## RbYSe2 in R-3m
r²SCAN+rVV10 results
electron occupation of the 4p subshell per rubidium atom: 6.0
occupied Rb 4p band centre relative to the VBM: -10.48 eV
electron occupation of the 4d subshell per yttrium atom: 1.7
electron occupation of the 4p subshell per selenium atom: 4.9
occupied Se 4p band centre relative to the VBM: -1.51 eV

## Ba6Lu2W3O18 in R-3m
r2SCAN results
electron occupation of the 5p subshell per barium atom: 5.9
occupied Ba 5p band centre relative to the VBM: -10.64 eV
electron occupation of the 5d subshell per lutetium atom: 1.4
occupied Lu 5d band centre relative to the VBM: -2.63 eV
electron occupation of the 4f subshell per lutetium atom: 14
occupied Lu 4f band centre relative to the VBM: -1.55 eV

## Sc4Pt2Zn3 in P-3m1
r2SCAN results
electron occupation of the 3d subshell per scandium atom: 2.0
occupied Sc 3d band centre relative to EF: -2.15 eV
electron occupation of the 5d subshell per platinum atom: 9.0
occupied Pt 5d band centre relative to EF: -3.90 eV
electron occupation of the 3d subshell per zinc atom: 9.9
occupied Zn 3d band centre relative to EF: -7.37 eV

## La2Cu5Ga in Cmcm
r2SCAN results
electron occupation of the 5d subshell per lanthanum atom: 2.4
occupied La 5d band centre relative to EF: -2.39 eV
electron occupation of the 4f subshell per lanthanum atom: 0.2
occupied La 4f band centre relative to EF: -1.81 eV
electron occupation of the 3d subshell per copper atom: 9.7
occupied Cu 3d band centre relative to EF: -3.05 eV

## C26H16N6 in P-1
r²SCAN+rVV10 results
electron occupation of the 2p subshell per carbon atom: 2.7
occupied C 2p band centre relative to the VBM: -4.42 eV
electron occupation of the 1s subshell per hydrogen atom: 0.7
occupied H 1s band centre relative to the VBM: -5.08 eV
electron occupation of the 2p subshell per nitrogen atom: 3.5
occupied N 2p band centre relative to the VBM: -3.13 eV

## Ca2Pd in P-62m
r2SCAN results
electron occupation of the 4d subshell per palladium atom: 9.7
occupied Pd 4d band centre relative to EF: -2.89 eV

## Ba2AgIn3Sn4 in P-4m2
r2SCAN results
electron occupation of the 5p subshell per barium atom: 6.0
occupied Ba 5p band centre relative to EF: -14.51 eV
electron occupation of the 4d subshell per silver atom: 9.9
occupied Ag 4d band centre relative to EF: -4.77 eV
electron occupation of the 5s subshell per indium atom: 1.2
occupied In 5s band centre relative to EF: -6.13 eV

## Nd2BiN in P4/nmm
r²SCAN+rVV10 results
electron occupation of the 5d subshell per neodymium atom: 1.7
occupied Nd 5d band centre relative to EF: -2.54 eV
electron occupation of the 6s subshell per bismuth atom: 1.7
occupied Bi 6s band centre relative to EF: -10.48 eV
electron occupation of the 6p subshell per bismuth atom: 3.8
occupied Bi 6p band centre relative to EF: -1.91 eV

## TiTaVIr in Pmmm
r2SCAN results
electron occupation of the 5d subshell per iridium atom: 7.8
occupied Ir 5d band centre relative to EF: -4.03 eV

## HfZr3N4 in R-3m
r2SCAN results
electron occupation of the 5d subshell per hafnium atom: 2.3
occupied Hf 5d band centre relative to EF: -4.85 eV
electron occupation of the 4d subshell per zirconium atom: 2.5
occupied Zr 4d band centre relative to EF: -4.25 eV
electron occupation of the 2p subshell per nitrogen atom: 4.1
occupied N 2p band centre relative to EF: -5.48 eV

## C24H28LiN8S4Sm in I-4
r²SCAN+rVV10 results
electron occupation of the 1s subshell per hydrogen atom: 0.6
occupied H 1s band centre relative to the VBM: -5.50 eV
electron occupation of the 3p subshell per sulfur atom: 4.4
occupied S 3p band centre relative to the VBM: -1.41 eV

## KPbO2 in P-1
r2SCAN results
electron occupation of the 3p subshell per potassium atom: 6.0
occupied K 3p band centre relative to the VBM: -12.41 eV
electron occupation of the 6s subshell per lead atom: 1.3
occupied Pb 6s band centre relative to the VBM: -6.42 eV
electron occupation of the 6p subshell per lead atom: 1.1
occupied Pb 6p band centre relative to the VBM: -2.61 eV

## LaAg2Zn4 in I4/mmm
r2SCAN results
electron occupation of the 3d subshell per zinc atom: 10
occupied Zn 3d band centre relative to EF: -7.69 eV

## HgSO4·3H2O in Cc
r²SCAN+rVV10 results
electron occupation of the 2p subshell per oxygen atom: 5.0
occupied O 2p band centre relative to the VBM: -3.38 eV

## TlAgPbF6 in P42nm
r2SCAN results
electron occupation of the 6s subshell per thallium atom: 0.7
occupied Tl 6s band centre relative to the VBM: -6.63 eV
electron occupation of the 6p subshell per thallium atom: 0.5
occupied Tl 6p band centre relative to the VBM: -4.60 eV
electron occupation of the 4d subshell per silver atom: 9.9
occupied Ag 4d band centre relative to the VBM: -0.75 eV

## KTlUO4 in I4mm
r2SCAN results
electron occupation of the 3p subshell per potassium atom: 6.0
occupied K 3p band centre relative to the VBM: -12.49 eV
electron occupation of the 6s subshell per thallium atom: 1.8
occupied Tl 6s band centre relative to the VBM: -3.32 eV
electron occupation of the 6p subshell per thallium atom: 0.5
occupied Tl 6p band centre relative to the VBM: -2.66 eV

## YCo4B in P6/mmm
r2SCAN results
electron occupation of the 4d subshell per yttrium atom: 2.2
occupied Y 4d band centre relative to EF: -2.82 eV
electron occupation of the 3d subshell per cobalt atom: 7.8
occupied Co 3d band centre relative to EF: -2.48 eV
electron occupation of the 2p subshell per boron atom: 2.7
occupied B 2p band centre relative to EF: -4.18 eV

## Hf2CoGa3 in Cm
r2SCAN results
electron occupation of the 4p subshell per gallium atom: 2.4
occupied Ga 4p band centre relative to EF: -3.53 eV

## HfNiAs in P-6m2
r2SCAN results
electron occupation of the 5d subshell per hafnium atom: 3.2
occupied Hf 5d band centre relative to EF: -3.00 eV
electron occupation of the 3d subshell per nickel atom: 8.8
occupied Ni 3d band centre relative to EF: -2.45 eV
electron occupation of the 4s subshell per arsenic atom: 1.5
occupied As 4s band centre relative to EF: -12.71 eV

## BaIr2BP in I4mm
r2SCAN results
electron occupation of the 5p subshell per barium atom: 6.0
occupied Ba 5p band centre relative to EF: -13.90 eV
electron occupation of the 5d subshell per iridium atom: 7.9
occupied Ir 5d band centre relative to EF: -3.90 eV
electron occupation of the 2p subshell per boron atom: 2.6
occupied B 2p band centre relative to EF: -4.22 eV

## CaCo4Sn12 in Im-3
r2SCAN results
electron occupation of the 3d subshell per cobalt atom: 8.0
occupied Co 3d band centre relative to EF: -1.61 eV
electron occupation of the 5s subshell per tin atom: 1.6
occupied Sn 5s band centre relative to EF: -6.94 eV
electron occupation of the 5p subshell per tin atom: 2.6
occupied Sn 5p band centre relative to EF: -2.82 eV

## Sc2Ti2N3 in C2/m
r2SCAN results
electron occupation of the 3d subshell per scandium atom: 1.7
occupied Sc 3d band centre relative to EF: -2.91 eV
electron occupation of the 3d subshell per titanium atom: 2.6
occupied Ti 3d band centre relative to EF: -2.74 eV
electron occupation of the 2p subshell per nitrogen atom: 4.2
occupied N 2p band centre relative to EF: -4.66 eV

## RbKPdAs in Ama2
r²SCAN+rVV10 results
electron occupation of the 4s subshell per arsenic atom: 1.7
occupied As 4s band centre relative to EF: -10.07 eV
electron occupation of the 4p subshell per arsenic atom: 4.3
occupied As 4p band centre relative to EF: -1.77 eV

## Ta3Fe7NiPt in P3m1
r2SCAN results
electron occupation of the 5d subshell per platinum atom: 8.9
occupied Pt 5d band centre relative to EF: -4.02 eV